First-principles data

## gaseous P(OEt)3
PBE0-D3(BJ) results
dipole moment μ: 1.52 D
HOMO eigenvalue: -6.83 eV
computed HOMO/LUMO gap, ΔEH-L: 6.71 eV
zero-point vibrational energy (ZPVE): 562.6 kJ mol⁻¹
standard absolute molar entropy, 298 K: 482 J/(mol K)
harmonic ν̃ of the most intense IR band: 1094 cm-1

## gaseous Mn(guan)2, guan: N,N'-diisopropyl-2-dimethylamidoguanidinato
PBE0-D3(BJ) results
dipole moment μ: 0.27 D
HOMO eigenvalue: -5.39 eV
computed HOMO/LUMO gap, ΔEH-L: 5.11 eV
zero-point vibrational energy (ZPVE): 1520.1 kJ mol⁻¹
standard absolute molar entropy, 298 K: 839 J/(mol K)
harmonic ν̃ of the most intense IR band: 1527 cm-1

## gaseous InHF, name: fluorohydridoindium
ωB97M-V without VV10//ωB97X-D3(BJ) results
molecular dipole moment: 3.04 D

## isolated neutral In–Lu atom pair, lowest electronic state found, positive if the Lu end is positive
scalar-relativistic r2SCAN results
dipole moment with the atoms 2.6 Å apart: 1.91 D

## gaseous Al(NH2NH)(C2H5)2
ωB97X-D3(BJ) results
molecular dipole moment: 2.57 D

## gaseous In2(NMe2)4(Me)2, from the crystal with space group P21/c, 4 formula units per primitive cell, hypothetical packing copied from the Ga analogue, an ordered model of a disordered crystal
rev-vdW-DF2 results
molecular dipole moment: 0.45 D
⟨In–N⟩: 2.197 angstrom
⟨In–C⟩: 2.170 angstrom

## gaseous IrO(MeCp)
ωB97X-D3(BJ) results
molecular dipole moment: 5.65 D

## isolated neutral As–Te atom pair, lowest electronic state found, positive if the Te end is positive
scalar-relativistic r2SCAN results
dipole moment with the atoms 0.8 Å apart: -0.89 D
dipole moment with the atoms 0.9 Å apart: -0.20 D
dipole moment with the atoms 1 Å apart: 0.29 D
dipole moment with the atoms 1.1 Å apart: 0.53 D
dipole moment with the atoms 1.2 Å apart: 0.65 D
dipole moment with the atoms 1.3 Å apart: 0.72 D

## gaseous GaH(NMe2)2, name: bis(dimethylamido)hydridogallium
ωB97M-V without VV10//ωB97X-D3(BJ) results
molecular dipole moment: 0.48 D

## isolated neutral N–Tl atom pair, lowest electronic state found, positive if the Tl end is positive
scalar-relativistic r2SCAN results
dipole moment with the atoms 0.5 Å apart: -2.07 D
dipole moment with the atoms 0.6 Å apart: -1.56 D
dipole moment with the atoms 0.7 Å apart: -1.53 D
dipole moment with the atoms 0.8 Å apart: -1.31 D
dipole moment with the atoms 0.9 Å apart: -0.75 D
dipole moment with the atoms 1 Å apart: 0.04 D

## gaseous Hf(OSiMe3)4
PBE0-D3(BJ) results
dipole moment μ: 0.60 D
HOMO eigenvalue: -7.83 eV
computed HOMO/LUMO gap, ΔEH-L: 7.34 eV
zero-point vibrational energy (ZPVE): 1207.6 kJ mol⁻¹
standard absolute molar entropy, 298 K: 977 J/(mol K)
harmonic ν̃ of the most intense IR band: 964 cm-1

## gaseous GeH4
ωB97X-D3(BJ) results
molecular dipole moment: 0.00 D

## gaseous GeMe3(dmp), dmp: 3-dimethylaminopropyl
PBE0-D3(BJ) results
dipole moment μ: 0.61 D
HOMO eigenvalue: -6.20 eV
computed HOMO/LUMO gap, ΔEH-L: 5.94 eV
zero-point vibrational energy (ZPVE): 729.3 kJ mol⁻¹
standard absolute molar entropy, 298 K: 521 J/(mol K)
harmonic ν̃ of the most intense IR band: 2935 cm-1

## isolated neutral S–Tc atom pair, lowest electronic state found, positive if the Tc end is positive
scalar-relativistic r2SCAN results
dipole moment with the atoms 2 Å apart: 3.69 D

## gaseous HfBr4
PBE0-D3(BJ) results
dipole moment μ: 0.00 D
HOMO eigenvalue: -8.84 eV
computed HOMO/LUMO gap, ΔEH-L: 6.58 eV
zero-point vibrational energy (ZPVE): 8.3 kJ mol⁻¹
standard absolute molar entropy, 298 K: 402 J/(mol K)
harmonic ν̃ of the most intense IR band: 275 cm-1

## gaseous RhClBr2, name: dibromochlororhodium
ωB97M-V without VV10//ωB97X-D3(BJ) results
remark: a ground state's spin is unsure
molecular dipole moment: 2.14 D

## gaseous SbO, name: antimony monoxide
ωB97M-V without VV10//ωB97X-D3(BJ) results
molecular dipole moment: 3.68 D

## isolated neutral Rb–Nb atom pair, lowest electronic state found, positive if the Nb end is positive
scalar-relativistic r2SCAN results
dipole moment with the atoms 2.2 Å apart: -5.70 D
dipole moment with the atoms 2.4 Å apart: -5.73 D
dipole moment with the atoms 2.6 Å apart: -5.88 D
dipole moment with the atoms 2.8 Å apart: -6.14 D

## gaseous GeMe3(CF3)
PBE0-D3(BJ) results
dipole moment μ: 3.06 D
HOMO eigenvalue: -8.55 eV
computed HOMO/LUMO gap, ΔEH-L: 8.19 eV
zero-point vibrational energy (ZPVE): 325.7 kJ mol⁻¹
standard absolute molar entropy, 298 K: 436 J/(mol K)
harmonic ν̃ of the most intense IR band: 1111 cm-1

## isolated neutral Mg–Sn atom pair, lowest electronic state found, positive if the Sn end is positive
scalar-relativistic r2SCAN results
dipole moment with the atoms 0.2 Å apart: -1.37 D
dipole moment with the atoms 0.25 Å apart: -2.22 D
dipole moment with the atoms 0.3 Å apart: -0.09 D
dipole moment with the atoms 0.35 Å apart: 0.30 D
dipole moment with the atoms 0.4 Å apart: 0.26 D
dipole moment with the atoms 0.45 Å apart: 0.90 D

## isolated neutral Mg–Cd atom pair, lowest electronic state found, positive if the Cd end is positive
scalar-relativistic r2SCAN results
dipole moment with the atoms 1.1 Å apart: -1.07 D
dipole moment with the atoms 1.2 Å apart: -0.47 D
dipole moment with the atoms 1.3 Å apart: -0.45 D
dipole moment with the atoms 1.4 Å apart: -0.45 D
dipole moment with the atoms 1.5 Å apart: -0.47 D
dipole moment with the atoms 1.6 Å apart: -0.49 D

## gaseous NiCl2(CO)
PBE0-D3(BJ) results
remark: a ground state's spin is unsure
dipole moment μ: 2.86 D
HOMO eigenvalue: -8.33 eV
computed HOMO/LUMO gap, ΔEH-L: 4.07 eV
zero-point vibrational energy (ZPVE): 25.1 kJ mol⁻¹
standard absolute molar entropy, 298 K: 365 J/(mol K)
harmonic ν̃ of the most intense IR band: 2281 cm-1

## gaseous MoO(OSi(CH3)(OSiH3)2)F3
ωB97X-D3(BJ) results
molecular dipole moment: 4.00 D

## isolated neutral N–Sn atom pair, lowest electronic state found, positive if the Sn end is positive
scalar-relativistic r2SCAN results
dipole moment with the atoms 0.45 Å apart: 3.16 D
dipole moment with the atoms 0.5 Å apart: 2.60 D
dipole moment with the atoms 0.6 Å apart: 2.55 D
dipole moment with the atoms 0.7 Å apart: 2.74 D
dipole moment with the atoms 0.8 Å apart: -1.43 D
dipole moment with the atoms 0.9 Å apart: -1.04 D

## gaseous GaF3(OMe2), name: (dimethyl ether)trifluorogallium
ωB97M-V without VV10//ωB97X-D3(BJ) results
molecular dipole moment: 5.91 D

## isolated neutral Xe–Bi atom pair, lowest electronic state found, positive if the Bi end is positive
scalar-relativistic r2SCAN results
dipole moment with the atoms 2.6 Å apart: -2.84 D
dipole moment with the atoms 2.8 Å apart: -1.93 D
dipole moment with the atoms 3 Å apart: -1.52 D
dipole moment with the atoms 3.25 Å apart: -1.06 D
dipole moment with the atoms 3.5 Å apart: -0.71 D
dipole moment with the atoms 3.75 Å apart: -0.45 D

## gaseous WPhF5, name: pentafluoro(phenyl)tungsten
ωB97M-V without VV10//ωB97X-D3(BJ) results
molecular dipole moment: 3.50 D

## gaseous AlMe3(NMe3)
PBE0-D3(BJ) results
dipole moment μ: 4.72 D
HOMO eigenvalue: -6.75 eV
computed HOMO/LUMO gap, ΔEH-L: 6.33 eV
zero-point vibrational energy (ZPVE): 604.8 kJ mol⁻¹
standard absolute molar entropy, 298 K: 464 J/(mol K)
harmonic ν̃ of the most intense IR band: 728 cm-1

## gaseous ZrClI, name: chloroiodozirconium
ωB97M-V without VV10//ωB97X-D3(BJ) results
molecular dipole moment: 1.63 D

## gaseous HfPh(NMe2)3
PBE0-D3(BJ) results
dipole moment μ: 1.69 D
HOMO eigenvalue: -6.14 eV
computed HOMO/LUMO gap, ΔEH-L: 5.69 eV
zero-point vibrational energy (ZPVE): 876.2 kJ mol⁻¹
standard absolute molar entropy, 298 K: 645 J/(mol K)
harmonic ν̃ of the most intense IR band: 2969 cm-1

## gaseous Te(OMe)2
PBE0-D3(BJ) results
dipole moment μ: 0.07 D
HOMO eigenvalue: -6.07 eV
computed HOMO/LUMO gap, ΔEH-L: 4.54 eV
zero-point vibrational energy (ZPVE): 218.9 kJ mol⁻¹
standard absolute molar entropy, 298 K: 367 J/(mol K)
harmonic ν̃ of the most intense IR band: 1065 cm-1

## an isolated pair of neutral B and Zr atoms, lowest electronic state found, positive if the Zr end is positive
scalar-relativistic r2SCAN results
dipole moment with the atoms 1.5 Å apart: 5.84 D
dipole moment with the atoms 1.6 Å apart: 6.13 D
dipole moment with the atoms 1.8 Å apart: 3.60 D